Calculated properties

[PBE0-D3(BJ)//ωB97X-D3(BJ)] gas-phase EI fragmentation AuCl(PH3) + e⁻ → [Au(PH3)]⁺ + Cl + 2e⁻ (remark: not checked against measurements): 0 K thermochemical threshold energy = 10.99 eV
[LAK on r2SCAN geometries] amorphous In-Zn oxide (In:Zn = 1:1), In atom (neighbours O at 2.12, 2.13, 2.20 and 2.21 Å; nearest metal Zn at 3.02 Å; 1.86 Å from the defect) with the most spin in its sphere at an O vacancy (charge +1; the missing O was bonded to 2 In and 1 Zn; nearest metals In at 1.9 Å, In at 2.0 Å, Zn at 2.1 Å, Zn at 3.4 Å and Zn at 3.4 Å) (remark: not checked against measurements; a learned potential made the glass; it may ionize in a larger cell; the isotropic part lacks core polarization; this form is never the stable one in HSE06): ¹¹⁵In hyperfine tensor average (Axx + Ayy + Azz)/3 = 3026 MHz, ¹¹⁵In A-tensor principal value (smallest by absolute value) = 2948 MHz, principal value of A(¹¹⁵In) with the second-largest magnitude = 2951 MHz, strongest principal hyperfine coupling to the indium-115 nucleus = 3177 MHz
[PBEsol] diamond-cubic Ge in Fd-3m, S(Ge) center, at the measured lattice, charge +2, Td symmetry, atom: the defect's S, with 4 Ge as neighbours: Einstein frequency along the stiffest axis (all other atoms fixed, 64-site supercell, single k-point) = 218 1/cm
[HISS] O-centered Al₂O dangling bond near the monolayer MoS2–amorphous Al2O3 interface after H addition, 2.0 Å into the amorphous Al2O3 from interface 2 (remark: one site in one model; shallow levels aren't counted; a lower structure may be missing; a lower state of another sort isn't counted): energetically favoured defect charge q throughout the energy gap of single-layer MoS2 = 0.00 e
[LAK on r2SCAN geometries] InP (F-43m) with Cd on 6.25% of the In sites (1.2×10²¹ cm⁻³), periodic array of neutral dopants, at the undoped r2SCAN+rVV10 lattice, no spin-orbit coupling (remark: not checked against measurements): free-hole density normalized to the dopant density (p/N_dop) = 1
[LAK on r2SCAN geometries] amorphous InGaZnO4, In atom (neighbours O at 2.08, 2.11, 2.20, 2.24, 2.25 and 2.41 Å; nearest metal Zn at 2.99 Å; 4.59 Å from the defect) at an O vacancy (charge +1; the missing O was bonded to 2 Ga and 1 Zn; nearest metals Ga at 1.7 Å, Zn at 1.9 Å, In at 2.8 Å, Ga at 2.8 Å and In at 3.4 Å) (remark: not checked against measurements; a learned potential made the glass; the isotropic part lacks core polarization; this form is never the stable one in HSE06): ¹¹⁵In hyperfine tensor average (Axx + Ayy + Azz)/3 = 100 MHz, ¹¹⁵In A-tensor principal value (smallest by absolute value) = 98.0 MHz, principal value of A(¹¹⁵In) with the second-largest magnitude = 98.0 MHz, strongest principal hyperfine coupling to the indium-115 nucleus = 105 MHz
[r2SCAN] Mo in Im-3m, Zr on Mo's site at the top of the slip by 1/2[11-1] on (112): zirconium Bader net charge at the nearest site to the fault plane = 1.20 e, nearest-neighbor distance of Zr on the site nearest the fault plane = 2.786 Å, Bader charge on Zr in the bulk-like region far from the fault = 1.19 e, nearest-neighbor distance of Zr far from the fault = 2.776 Å, relaxation volume at a bulk-like site far from the fault plane = 4.7 Å^3
[rev-vdW-DF2//r2SCAN+rVV10] hydroxylated monoclinic ZrO2(-111), with 4.5 bridging OH per nm², reaction Ru(tmm)(CO)3 → Ru(tmm)(CO)2* + CO (Ru(tmm)(CO)3 = tricarbonyl(trimethylenemethane)ruthenium) at a full inhibitor layer of 3-hexyne (bound by hexyne + H* → C6H11*; 3.0 per nm²), less one molecule per cell,, 1.33 nm² cell (remark: not checked against measurements; the reference layer relaxed to a lower form): reaction energy before product desorption, relative to the separated reactants = 1.38 eV
[transition-state theory on HSE06-D3(BJ)//r2SCAN+rVV10] 2×1-reconstructed Si(001) with all other surface sites terminated by Cl, reaction CH3* + H* → CH4(g) (recombinative desorption) at the two atoms of one dimer (Ge-CH3 and Ge-H), 2.36 nm² cell (remark: r2SCAN+rVV10 missed its lab check on barriers): log₁₀(k/s⁻¹) for barrier crossing at 400 °C = -4.2, log₁₀(k/s⁻¹) for barrier crossing at 600 °C = -0.1, log₁₀(k/s⁻¹) for barrier crossing at 800 °C = 2.5, log₁₀(k/s⁻¹) for barrier crossing at 1000 °C = 4.3
[optB88-vdW//rev-vdW-DF2] reaction Al(C2H5)(Cp)* → Al(Cp)* + C2H5* on Al/Ir-terminated IrAl(110) (remark: the same calculation in rev-vdW-DF2 missed its lab check; no saddle, as the path falls straight to the products): E_max(proposed path) − E(adsorbed reactant) = 1.08 eV
[B3LYP-D4/C-PCM] intermediate in the aqueous cleavage of the Ge-Ge bond of GeH(SiH3)2-GeH3 (a cluster model of SiGe) by HF2⁻, 3 further explicit waters, etchant at 1 mol/L, direct path with no adduct; at this point: with the bond broken and a new group on the center: Ge-Ge bond distance (bond to the leaving group) = 3.593 Å, interatomic distance between Ge and F in the new bond = 1.911 Å, angle θ between the newly formed bond and the bond to the leaving group (LG) = 167 degrees
[PBEsol + Kubo-Greenwood] tetragonal Al3Nb in I4/mmm, randomly distributed O interstitials, D022 structure, 3.1 per 100 lattice sites, atoms at rest, averaged over directions (remark: not checked against measurements; over 15% unsure, as the sampled cells differ; the extrapolation to zero broadening is over 20% unsure; the cells have too few levels near the Fermi level for a sure extrapolation; may be somewhat high, as the method gives the perfect crystal a resistivity too; the host has few or slow carriers, so it may be off severalfold): residual electrical resistivity = 226 micro-ohm cm, ρ_res/c (c = defect concentration) = 72 μΩ cm per % of sites